Simulation summary

Crystal & Symmetry & Case & Theory & Result \\
\hline
La$_{2}$Cu$_{2}$O$_{5}$ & C2/m & (100) facet, slab thickness = 6.1 Å & r2SCAN meta-GGA & electronic DOS in a window of about ±0.2 eV centered on the Fermi energy 0.266 states/eV per atom \\
TeSe2 & - & S substituting for Se in a sheet, 1 in 24 & N12 & electron affinity χ 3.51 eV \\